DFT results

Q: What does HSE06 give for ordered Sc2Te2.75Se0.25 (C2, #5)?
A: The mixing energy relative to Sc2Te3 and Sc2Se3 in the Fddd structure is 5.666 meV/atom.